We ran rVV10 on GeIBr2 (C2/m) and found that its electron effective mass is 0.88 m_e.
When Cs2Al2As2S (C2/m) (at 2 GPa) is calculated with DFT-HSE06, the volume is 27.9 Å³/atom.
When Fr2CuAgO4 (Amm2) is calculated with SCAN (remark: doubtful: it includes the strain energy of another functional's geometry), the formation energy is -0.98 eV/atom.
We ran DFT-PBEsol on Na3TaSe4 (I-42m) and found that its bulk modulus is 20 GPa.
We ran HISS on ordered Si0.25Ge0.75 (R3m) and found that its calculated band gap is 1.22 eV.
When Ga2CS (I-42d) (-3.6% biaxial strain in the (100) plane, other dimensions held) is calculated with DFT-r2SCAN, the mean in-plane stress, positive in tension is -11.21 GPa.
When AlB3P4 (Cm) is calculated with DFT-r2SCAN, the shear modulus (Hill average) is 109.0 GPa, the Young's modulus (Hill average) is 257.5 GPa, the highest zone-centre vibration of the computed cell is 732.7 cm⁻¹, the energy of mixing from BP and AlP in the P63mc structure is 258.2 meV/atom, the Poisson's ratio (Hill average) is 0.181 and the Vickers hardness (empirical estimate) is 16.46 GPa.
When La4Ge2Br3Cl (Cm) is calculated with r2SCAN0, the calculated band gap is 1.49 eV.
When GaNbO4 (gallium niobate) (I-4) (in the GaVO4 lattice) is calculated with DFT-r2SCAN, the static dielectric constant is 4.9.
We ran SG4 on Rb2K2Sr3CaSb4 (Fmm2) (remark: doubtful: it includes the strain energy of another functional's geometry) and found that its energy of mixing from RbKCa2Sb2 and RbKSr2Sb2 in the P4mm structure is 2.522 meV/atom.
When TiMo2Sb (Ama2) is calculated with DFT-PBEsol, the elastic Debye temperature is 442.4 K.
We ran DFT (LDA) on MgHfF6 (Fm-3m) (remark: without LO-TO splitting) and found that its highest zone-center phonon is 704 cm-1.
When BeS (beryllium sulfide) (P4_2/mnm) ((001) plane strained biaxially by +1.5%) is calculated with DFT-r2SCAN, the energy relative to the unstrained cell is 3.557 meV/atom and the mean in-plane stress, positive in tension is 2.580 GPa.
We ran SOGGA11 on In2GaN3 (Pm) and found that its bulk modulus is 147 GPa.
When RuNiAgAl2 (I4mm) ((001) plane strained biaxially by +2.25%) is calculated with PET-OMat-S (machine-learned potential), the energy relative to the unstrained cell is 9.138 meV/atom and the mean in-plane stress, positive in tension is 4.565 GPa.
When TaNi6Al (P4/mmm) is calculated with r2SCAN+rVV10, the volume is 11.4 Å³/atom.
We ran TM on Ti2CuAl3 (R-3m) ((11-20) plane strained biaxially by +2.25%) and found that its magnetic moment is 0.15 μB/atom.
When LuTlS2 (R-3m) (in the LaTlS2 lattice) is calculated with DFT-HSE06, the calculated smallest direct gap is 2.472 eV.
We ran DFT (LDA) on alpha-rubidium azide (remark: doubtful: it includes the strain energy of another functional's geometry) and found that its formation energy is -0.40 eV/atom. Measurements on it find a formation enthalpy of -0.29 kJ/mol.
We ran DFT-r2SCAN on ZrCuSn (P63mc) (+1.5% biaxial strain in the (0001) plane) and found that its lowest optical phonon at the zone centre (negative if imaginary) is 93.63 cm⁻¹.
We ran PET-MAD-S 1.6+D3(BJ) (machine-learned potential) on KAgF6 (R-3m) (at a pressure of 6 GPa) and found that its volume is 12.5 Å³/atom.
When CuSn (P2_1/m) is calculated with DFT-r2SCAN, the density is 8.294 g/cm³, the mean distance to the nearest neighbour is 2.573 Å, the lattice constant a is 3.846 Å, the lattice constant b is 4.099 Å, the lattice constant c is 5.010 Å and the β of the conventional cell is 112.5 °.
When Cu2CrS4 (I-42m) (at a pressure of 2 GPa) is calculated with r2SCAN+rVV10, the lowest optical phonon at the zone centre (negative if imaginary) is 99.51 cm⁻¹.
We ran DFT-PBEsol on LuScZnIn (I4/mmm) and found that its lowest optical phonon at the zone centre (negative if imaginary) is 72.35 cm⁻¹.